Simulation summary

Calculations on CH3N/RuAl(110) with mixed Al/Ru termination with rev-vdW-DF2 yield a shortest adsorbate-to-substrate N–Al bond distance of 1.90 Å, a shortest adsorbate-to-substrate N–Ru bond distance of 2.02 Å, a d(C–H) in the adsorbate of 1.10 Å and a d(C–N) in the adsorbate of 1.46 Å.

Calculations on a single nitrogen atom adsorbed on the clean α-Al2O3(1-102) surface (adsorbate surface density 0.82 × 10¹⁸ m⁻²) with r2SCAN+rVV10 yield a shortest N(adsorbate)-Al(surface) bond length of 1.91 Å and a shortest N(adsorbate)-O(surface) bond length of 1.47 Å.